{"compound": "Zn5Ga2S8", "space_group": "I-4m2", "method": "DFT-r2SCAN", "conduction-band effective mass [m₀]": 0.22}
{"compound": "In4GaP4Sb", "space_group": "Imm2", "system": "at 4.5 GPa", "method": "GFN1-xTB (tight binding)", "mean atomic volume [Å³ per atom]": 25.3}
{"compound": "RbYTe2", "space_group": "R-3m", "method": "DFT-HSE06", "conduction-band effective mass [m₀]": 0.48}
{"compound": "Ga3PSb2", "space_group": "Pmm2", "method": "PET-OMat-S (machine-learned potential)", "heat of formation [eV/atom]": -0.19}
{"compound": "ICl", "space_group": "Cm", "method": "HSE06+D3(BJ)", "theoretical energy band gap [eV]": 2.98}
{"compound": "Al2In2PAsSb2", "space_group": "Fmm2", "system": "+2% uniaxial deformation along [100], cell otherwise fixed", "method": "PET-OMat-S (machine-learned potential)", "softest optical mode frequency at q = 0 (negative if unstable) [cm-1]": 59.89}
{"compound": "CuAu-ordered In0.5Ga0.5P", "method": "MACE-MPA-0 (machine-learned potential)", "mean atomic volume [Å³ per atom]": 23.8}
{"compound": "ordered Ge0.625Si0.375", "space_group": "R3m", "system": "+2.4% uniaxial deformation along [11-20], cell otherwise fixed", "method": "HSEsol", "theoretical energy band gap [eV]": 0.83}
{"compound": "LaPdSn", "space_group": "P63/mmc", "method": "DFT-PBEsol", "mean atomic volume [Å³ per atom]": 23.9}
{"compound": "Li2H4O2BrI", "space_group": "Pmm2", "system": "-0.5% uniaxial strain along [001]", "method": "DFT (LDA)", "strain energy [meV per atom]": 0.041, "σ_uniaxial (tensile > 0) [GPa]": -0.204}
{"compound": "AuCu", "space_group": "R-3m", "method": "DFT (LDA)", "remark": "doubtful: it includes the strain energy of another functional's geometry", "total-energy difference E − E_I41/amd [meV per atom]": 59.95}
{"compound": "Rh2ZnGa", "space_group": "P4/mmm", "method": "DFT-HSE06", "bulk modulus [GPa]": 201}
{"compound": "TiMoGe2Si2", "space_group": "F222", "method": "DFT-HSE06", "density of states within about 0.4 eV of the Fermi energy [states/eV per atom]": 0.242, "highest Γ-point phonon frequency of the simulation cell [cm-1]": 411.8}
{"compound": "HfAgSi", "space_group": "P-6m2", "method": "PBEsol+SOC", "mean atomic volume [Å³ per atom]": 16.7}
{"compound": "CaCd2C3N6", "space_group": "C2/m", "method": "DFT-r2SCAN", "polycrystalline longitudinal sound velocity [km s⁻¹]": 5.515, "transverse acoustic velocity vT in polycrystalline form [km s⁻¹]": 2.338, "Debye temperature derived from elastic moduli [K]": 329.1}
{"compound": "SnZrI5Cl", "space_group": "P1", "method": "DFT-HSE06", "mean atomic volume [Å³ per atom]": 41.1}